Computed values

SrCa$_2$SnN (space group P4/mmm)
functional: r²SCAN+rVV10
μ_Sn: 0.09 Bohr magnetons

CrAsTe (space group P2$_1$3)
functional: HSE06
calculated lowest direct bandgap: 1.39 eV
calculated band gap including spin-orbit coupling: 1.01 eV

Sr$_2$RhAs (space group Amm2)
functional: r²SCAN+rVV10
imaginary part of the interband dielectric function at 0.5 eV: 6.2
imaginary part of the interband dielectric function at 0.75 eV: 5.1
imaginary part of the interband dielectric function at 1 eV: 4.1
imaginary part of the interband dielectric function at 1.25 eV: 5.1
imaginary part of the interband dielectric function at 1.5 eV: 15
imaginary part of the interband dielectric function at 2 eV: 17

BaCuAs (space group P-6m2)
functional: r²SCAN+rVV10
electron effective mass m$_n$* (density of states): 10 m₀
N$_c$ at 300 K: 8.1e+20 cm^-3
energy offset of the second conduction band from the first: 1.47 eV
hole effective mass: 0.27 m₀
valence-band density-of-states effective mass: 0.53 m₀
effective density of states in the valence band at 300 K: 9.7e+18 cm^-3